titanium disilicide (TiSi2) in Fddd, Be on the Si site (Be_Si) by DFT (r2SCAN) (remark: not checked against measurements) -> defect formation energy of dissolved Be, chemical potentials fixed by bulk Be and bulk Si 1.10 eV
amorphous phase of LaAlO3, one N2 molecule, deepest energy well in a single cell, centered 2.5 Å from the closest atom of the undisturbed matrix, with a closest contact of 2.54 Å between N and O by r2SCAN+rVV10 (remark: not checked against measurements; a learned potential made the glass) -> E_sol (vs. free gas, < 0 if bound) 0.57 eV, zero-point energy correction to the solution energy 0.06 eV